Computed values

Within r²SCAN, a (110)-oriented RhAuCu₂ surface [P4/mmm] (7.8 Å film) is found to have a specific surface energy of 1.68 J m⁻².

Within HSE06, the neutral V_Pd defect (site 2 of 2) in Ti₅Pd₃ [P4/mmm] (32-atom cell) is found to have a DOS near E_F (about ±0.4 eV) of 0.641 states/eV per atom.

Within PBEsol, the neutral Ge_Sn defect in HfSn₂GeO₈ [Immm] (24-atom cell) is found to have a median ħω of optical transitions of 7.955 eV.

ZrRuAl [P-62m] was studied in PBEsol (remark: without LO-TO splitting), where its ω_max(Γ) equals 349 cm-1.

Within optPBE-vdW, the (10-10) surface of La3Pt2In3 [P-62m] (20.2 Å film) (remark: doubtful) is found to have a DOS near E_F (about ±0.2 eV) of 0.737 states/eV per atom.

The Ge_Si defect in Mn₂IrSi [F4̄3m] (1 in 8) was studied in PBEsol, where its unit-cell edge length a equals 5.774 Å, its average distance from the dopant site to its 8 nearest neighbors equals 2.538 Å and its relative change in volume per atom equals 0.615 %.

a (001)-oriented VPtB surface [Cmcm] (4.4 Å film) was studied in r²SCAN+SOC, where its computed band gap equals 0.00 eV.

Neutral vanadium on the cobalt site in VCo₂Ga₃ [P4/mmm] (24-atom cell) was studied in PBEsol, where its DOS near E_F (about ±0.4 eV) equals 0.724 states/eV per atom, its spin polarization near the Fermi level equals 3.03 %, its total spin magnetic moment of the cell equals 2.787 Bohr magnetons and its max. atomic spin moment m_s equals 1.444 Bohr magnetons.

Sb₂STe₂ [R3̄m] was studied in HSE06+D3, where its average electron effective mass equals 0.09 mₑ.

Within PBEsol, YAl₂InN₄ [P2/m] is found to have an average electron effective mass of 0.31 mₑ.

Sr2LaIr6Si6 [Fmmm] was studied in N12 (remark: doubtful: it includes the strain energy of another functional's geometry), where its formation energy equals -0.96 eV/atom.

A neutral P vacancy (site 3 of 3) in Al2B2P3Sb [R3m] (32-atom cell, from the pure elements) was studied in SCAN (remark: doubtful: it includes the strain energy of another functional's geometry), where its energy of formation equals 2.74 eV.

KLi₂Sb [Pmmn] was studied in HSE06, where its cell volume per atom equals 27.5 A^3/atom.

Within SCAN+rVV10, a sheet of InSiTe3 is found to have a valence band maximum below the vacuum level of 5.48 eV.

Ni₃AgCu₄ [Pmm2] was studied in HSE06, where its computed band gap equals 0.00 eV.

Within PBEsol, Ba₃SrO₄ [Amm2] is found to have a formation energy of -2.59 eV/atom.

Within r²SCAN, Au₃Al [Fmmm] is found to have a DOS near E_F (about ±0.4 eV) of 0.266 states/eV per atom.

Ba₂RuAlO₆ [R3̄m] was studied in HSE12s (remark: not the ground state), where its computed widest band gap in the vicinity of the Fermi level equals 2.391 eV, its computed electronic gap between occupied and empty levels equals 2.391 eV and its max. atomic spin moment m_s equals 1.899 Bohr magnetons.

Within SOGGA, Nb₂TiMoC₄ [I4̄m2] is found to have a DOS near E_F (about ±0.2 eV) of 0.408 states/eV per atom.

Within PBEsol, a (112̄0)-oriented Y₂SSeH₂ surface [P3̄m1] (9.4 Å film) is found to have a specific surface energy of 1.19 J m⁻².

The neutral V_Co defect in ZrRuCo₂B [P4/mmm] (30-atom cell) was studied in BEEF-vdW, where its DOS near E_F (about ±0.4 eV) equals 0.549 states/eV per atom, its spin polarization near the Fermi level equals -23.71 %, its total spin magnetic moment of the cell equals 4.343 Bohr magnetons and its max. atomic spin moment m_s equals 0.657 Bohr magnetons.

Within PBEsol, KHI₂ [I4/mcm] is found to have a min. optical phonon freq. at Γ (imag. as negative) of 26.28 cm-1, a one-third of the trace of the high-frequency dielectric tensor of 3.689, a mean long-wavelength refractive index of 1.921 and a birefringence Δn (n_e − n_o) of -0.311.

Zn2GeO4 [R-3] was studied in r²SCAN+D3(BJ), where its computed widest band gap in the vicinity of the Fermi level equals 2.761 eV and its computed electronic gap between occupied and empty levels equals 2.761 eV. As measured, Zn2GeO4 (R-3) has a band gap of 4.9 eV (300 K).

A neutral Ga vacancy (site 1 of 4) in Mg2Ga9Al [P4/mmm] (24-atom cell) was studied in PBEsol, where its DOS near E_F (about ±0.4 eV) equals 0.392 states/eV per atom.